Formula	Space group	System	Method	Remark	Result	expt.
CaMgAsBr	P4/nmm	-	GGA-PBEsol	-	volume 24.2 Å^3/atom	-
AgHfMg4	P4/mmm	-	PET-MAD-S 1.6 (machine-learned potential)	-	volume 20.6 Å^3/atom	-
NbZr3C2N2	P-6m2	-	r²SCAN	-	phonon-limited basal-plane resistivity at 300 K 55.26 μΩ-cm; ρph(300 K) along c 55.80 μΩ-cm; electron-phonon interaction constant lambda 0.888; electron mean free path at 300 K 3.920 nm	-
ZnCo2Zr	Fm-3m	-	GGA-PBEsol	-	E_f -0.30 eV per atom	-
Ti4WGa3	P4/mmm	-	r²SCAN	-	DOS within ~0.2 eV of EF 0.573 states/eV per atom	-
AcSCl	F-43m	-	HSE	-	calculated band-gap energy 4.76 eV	-
BiZnCu	F-43m	-	optB88-vdW	without LO-TO splitting	ω_max(Γ) 142 cm⁻¹	-
α-W	-	+1% uniaxial strain along [111]	PET-OMat-S (machine-learned potential)	-	E(ε) − E(0) 1.761 meV per atom; uniaxial normal stress (compression negative) 3.407 GPa	-
CuLuO2	R-3m	+2% biaxial strain in the (10-10) plane	r²SCAN	without LO-TO splitting	ω_max(Γ) 657 cm⁻¹	-
NiRh2YB	P4/mmm	+2% uniaxial strain along [100]	r²SCAN-L	-	DOS within ~0.2 eV of EF 0.070 states/eV per atom; E(ε) − E(0) 4.343 meV per atom; uniaxial normal stress (compression negative) 5.027 GPa	-
TiCoO3	R-3	-	r²SCAN+rVV10	-	calculated band-gap energy 0.99 eV	band gap 2.25 eV
Ga7As6Sb	R3m	-	GGA-PBEsol	-	polycrystalline shear modulus in the Voigt-Reuss-Hill approximation 39.13 GPa; Hill-averaged Young's modulus 97.87 GPa; single-crystal elastic constant C11 122.8 GPa; single-crystal elastic constant C12 40.54 GPa; single-crystal elastic constant C13 32.19 GPa; single-crystal elastic constant C33 133.1 GPa	-
TaNbAu3	Cmcm	-	HSE	-	volume 17.4 Å^3/atom	-
SnCoCl5F	P1	at 0.5 GPa	HISS	-	volume 21.3 Å^3/atom	-
NbZrHfN3	P63mc	-	GGA-PBEsol	-	ρ(300 K) 38.8 μΩ-cm	-
GaIn2F5	I4mm	-	r²SCAN+rVV10	without LO-TO splitting	ω_max(Γ) 588 cm⁻¹	-